Calculated properties

When Sr2NiGa [R3m, #160] is calculated with r2SCAN+rVV10, the ionisation energy of a free-standing layer is 2.84 eV, the work function difference ΔΦ between the two faces of a free-standing layer is 0.00 eV, the computed band gap increase from bulk to freestanding monolayer is 0.00 eV, the net magnetic moment per unit area of a freestanding monolayer is 2.5 μB per nm² and the exfoliation energy normalised by in-plane area is 43.4 meV Å⁻². We ran r2SCAN+rVV10 on Sr2ZrN2 [P-3m1] and found that its ionisation energy of a free-standing layer is 3.82 eV, its work function difference ΔΦ between the two faces of a free-standing layer is 0.00 eV, its computed band gap increase from bulk to freestanding monolayer is 0.00 eV, its net magnetic moment per unit area of a freestanding monolayer is 0 μB per nm² and its exfoliation energy normalised by in-plane area is 84.0 meV Å⁻². We ran r2SCAN+D4 on uranium nitride bromide (UNBr) [R-3m, #166] and found that its ionisation energy of a free-standing layer is 5.10 eV, its work function difference ΔΦ between the two faces of a free-standing layer is 0.00 eV, its computed band gap increase from bulk to freestanding monolayer is 0.00 eV, its net magnetic moment per unit area of a freestanding monolayer is 31.4 μB per nm² and its exfoliation energy normalised by in-plane area is 13.1 meV Å⁻².